{"formula": "technetium–indium neutral-atom pair in isolation", "case": "lowest electronic state found, relative to the separate atoms", "xc": "scalar-relativistic PBE0", "remark": "not checked against measurements", "interaction energy (1.4 Å apart) [eV]": 43.95, "interaction energy (1.5 Å apart) [eV]": 29.29, "interaction energy (1.6 Å apart) [eV]": 19.11, "interaction energy (1.8 Å apart) [eV]": 7.144, "interaction energy (2 Å apart) [eV]": 1.678, "interaction energy (2.2 Å apart) [eV]": -0.587}
{"formula": "polar orthorhombic ZrO2 whose cation sites are 3.12% La and 3.12% Al, with 1.56% of the O sites vacant to compensate", "case": "stress-free, one quasi-random Zr30LaAlO63 cell, uniform polarization reversal with oxygen crossing the cation planes, through Pbcm", "xc": "HSE06 on r2SCAN+rVV10 geometries", "computed band gap (at the transition state) [eV]": 4.89}